When a neutral vacancy on the Ti sublattice (VTi) in Li2TiO3 (lithium metatitanate) [#71] (30-atom host supercell, chemical potentials taken from the elemental phases) is calculated with PBEsol, the defect formation energy is 14.8 eV. We ran PBEsol on a neutral vacancy on the Si sublattice (VSi) in FeSi-type ruthenium monosilicide (32-site supercell, μ_Si at the Si-rich limit) and found that its defect formation energy is 3.3 eV. When a neutral Al vacancy (site 3 of 3) in Al3BAs4 [R3m] (32-atom cell, from the pure elements) is calculated with rSCAN (remark: doubtful: it includes the strain energy of another functional's geometry), the defect formation energy is 3.9 eV. We ran AM05 on a neutral H interstitial in spinel CdIn2O4 [Fd-3m] (28-atom cell, from the pure elements) (remark: doubtful: it includes the strain energy of another functional's geometry) and found that its defect formation energy is 0.3 eV.